amorphous In-Ga-Zn-O (In:Ga:Zn = 4:1:1), O atom (bonded to 2 Ga and 1 Zn at 1.93 to 2.02 Å), defect-free, melt-quenched sample 1; LAK on r²SCAN geometries (remark: such values missed their lab check; a learned potential made the glass); quadrupole coupling C_Q of ¹⁷O: 3.46 MHz
F-terminated m-HfO₂(1̄11) (18.3 F nm⁻²), etch step *HfF4 + HCl(g) → *HfF4-Cl + H (on 1 O) (HCl splitting its H-Cl bond), site with one Hf atom initially bonded to three O (1.96, 1.98, 2.22 Å) and four F (2.01, 2.05, 2.14, 2.34 Å), 1.31 nm² surface cell; RPBE//r²SCAN+rVV10 (remark: not checked against measurements; the surface is metastable, as it has a lower form); activation barrier (from the adsorbed state): 1.62 eV; transition-state energy (relative to the separated reactants): 1.88 eV; reverse barrier: -0.07 eV; overall barrier (largest rise from any state to a later one): 1.95 eV
the reaction Mo(CH3)Cl* → MoCl* + CH3* on Mo(321); harmonic transition-state theory on rev-vdW-DF2 (remark: this method missed its lab check on barriers); log10 of the forward rate constant in s⁻¹ (200 °C): 10.7; log10 of the forward rate constant in s⁻¹ (300 °C): 11.1; log10 of the forward rate constant in s⁻¹ (400 °C): 11.4; log10 of the backward rate constant in s⁻¹ (300 °C, per site at unit coverages): 7.4
hydroxylated wurtzite ZnO(0001), with 5.6 bridging OH per nm², Cl atom (in Cl3Zr; bonded to Zr, and to Zn of the surface; one of 2 alike) of the adsorbed product of the step O-H* + ZrCl4 → O-ZrCl3* + HCl, coverage 0.92 per nm²; PBEsol ΔSCF on r²SCAN+rVV10 geometries (remark: not checked against measurements; the slab has an unscreened polarization field; the product may have lower forms); core-level Cl 2p3/2 binding-energy shift (relative to Cl bonded to Zr in gaseous ZrCl4): -4.12 eV
HfZrO4 (space group Pc), Al on Zr's site next to a vacancy of O, polar orthorhombic phase, Hf and Zr in alternate (001) planes, charge +2, spin 1/2, on the O site with 2 Hf and 2 Zr at a mean 2.19 Å, about C1 symmetry, nucleus: Zr with 7 O at 2.04 to 2.29 Å, 3.69 Å from the atom with the most spin; PBEsol on HSE06 geometries; quadrupole coupling eQVzz/h of ⁹¹Zr: -20.0 MHz; net spin on the atom (in its Voronoi cell): 0.000 electrons
reaction Ti(N(CH3)2)2Cl* → Ti(N(CH3)2)Cl* + N(CH3)2* on Al-terminated Al3Ti(110); harmonic transition-state theory on RPBE//rev-vdW-DF2; log10 of the forward rate constant in s⁻¹ (200 °C): 5.3; log10 of the forward rate constant in s⁻¹ (300 °C): 6.6; log10 of the forward rate constant in s⁻¹ (400 °C): 7.6
zirconium ad-atom on a single freestanding sheet of 2H-phase MoS₂; HSE06 (remark: the same atoms are lower as another defect; not checked against measurements); formation energy when neutral (from hcp Zr): 3.20 eV
cleavage of the Ga–As bond by aqueous OH⁻ in the GaCl₂(H₂O)-AsH₂ cluster model of GaAs, 3 further explicit waters, etchant at 1 mol/L, an alternative to the lowest path found, hydrolysis; r²SCAN-D4/SMD//B3LYP-D4 (remark: this method missed its lab check; the metal has fewer neighbors than in many solids, so may react far more easily than its film; the metal may hold too few waters; ωB97M-V's barriers on metals are below measured ones); Gibbs energy barrier at 25 °C (largest rise from the reactants or any minimum reached first): 123.5 kJ/mol